Computed values

1. 4H-SiC, uniaxial [11-20] strain of +2.4%: DFT (r2SCAN) a-axis lattice constant 3.084 angstrom, lattice parameter c 10.06 angstrom, calculated density 3.170 g/cm3, ⟨d_NN⟩ 1.886 angstrom, shortest Si–X distance (X in the first shell) 1.885 angstrom, largest Si–ligand distance in the first coordination shell 1.906 angstrom; vs experiment: unstrained SiC (4H, P63mc): a = 3.081, c = 10.085 Å, density = 3.16 g/cm³